Task: estimate the r²SCAN result for a Zn atom (bonded to 5 O; 3.38 Å from the defect) at interstitial H (charge -1; as H on metal; nearest metals Ga at 1.7 Å, Zn at 1.7 Å, Zn at 2.8 Å, Ga at 3.1 Å and Zn at 3.2 Å) in amorphous InGaZnO4 (remark: not checked against measurements; a learned potential made the glass; usually not the lowest form at this charge; without the cell's charged background, about 0.2 eV higher per unit of positive charge; with the core hole its sign may differ).
Answer: initial-state Zn 1s binding-energy shift (relative to its element's mean in the defect-free film) -0.43 eV and initial-state Zn 1s binding-energy shift (relative to the same atom without the defect) 0.02 eV